{"compound": "Rh2CuAl4", "space_group": "#123", "method": "GGA-PBEsol", "V/N [Å³ per atom]": 14.5}
{"compound": "Ag5Mg", "space_group": "#155", "method": "DFT-LDA", "V/N [Å³ per atom]": 16.2}
{"compound": "InSb2Te", "space_group": "#2", "method": "GGA-PBEsol", "remark": "without LO-TO splitting", "highest optical phonon frequency at Γ [cm-1]": 153}
{"compound": "Ag3VS3Se", "space_group": "R3m", "method": "HSE", "lowest optical phonon frequency at Γ (imaginary shown as negative) [cm-1]": 38.09}